First-principles data

r2SCAN+rVV10 gives C₂₄H₃₈Cu₄I₆N₄O₄ [P-1] a computed direct band gap with SOC of 1.56 eV.
r2SCAN+rVV10 gives Rb₂PtCl₆ [Fm-3m] a computed direct band gap with SOC of 1.89 eV.
r2SCAN+rVV10 predicts that TlHgSnBr₅ [C2/c] has a computed direct band gap with SOC of 1.84 eV.
r2SCAN+rVV10 predicts that AgPb2HCl6 [P21/c] has a computed direct band gap with SOC of 2.83 eV.
r²SCAN predicts that ScNbIr₂Bi₂ [Pmn2₁] has a computed direct band gap with SOC of 0.48 eV.
r²SCAN predicts that LaYTeO₆ [P-31c] has a computed direct band gap with SOC of 4.07 eV.
r2SCAN+rVV10 gives Rb₂AgCaI₅ [Cmc2₁] a computed direct band gap with SOC of 3.08 eV.
r2SCAN+rVV10 gives BaAgScTe2Se [Cmcm] a computed direct band gap with SOC of 0.89 eV.